Calculated properties

Rb2CaClI3 (space group Immm) by PBEsol -> CBM effective mass 0.34 m₀
VRuNiAu (space group #47) by PBEsol -> lowest q = 0 optical phonon frequency ν_opt (minus sign if imaginary) -65.98 cm⁻¹